Simulation summary

* CaPt<sub>4</sub>Ge<sub>2</sub> [P4<sub>2</sub>/mnm], (001) slab, film thickness 9.8 Å: r²SCAN nearest-neighbor distance averaged over all atoms 2.549 Å, z<sub>max</sub> − z<sub>min</sub> of the slab's atomic positions 8.188 Å, minimum nearest-neighbour distance 2.434 Å
* Sr<sub>3</sub>ScTi<sub>2</sub>O<sub>9</sub> [P-3m1], La dopant on a Sr site (LaSr) (site 2 of 2), on 1 of 6 sublattice sites: HSE06 energy of substitution -4.2 eV
* ordered Mg<sub>0.5</sub>Zn<sub>0.5</sub>Sc [Fm-3m], (110) slab, film thickness 9.7 Å: BLYP (remark: doubtful: it includes the strain energy of another functional's geometry) surface formation energy 0.9 J m-2
* SrMgZn<sub>2</sub>F<sub>8</sub> [Cmmm], (010) slab, film thickness 10.6 Å: r²SCAN+D3(BJ) VBM depth below vacuum 7.6 eV